Mo(110), with half a layer of O in threefold hollows (2×1), surface Mo atom (bonded to 2 O and 10 Mo, and to S of the adsorbate; 1.1 Å below the adsorbate-free surface's top heavy atom) beside reacted MeSH (split into CH3S (on Mo) and H (on Mo)), coverage 0.89 per nm² | r2SCAN on r2SCAN+rVV10 geometries (remark: other products may be lower) | atoms-in-molecules (AIM) charge on Mo in the ground state: 0.75 e | Bader atomic charge q(Mo) in the core-hole final state, hole charge counted: 0.28 e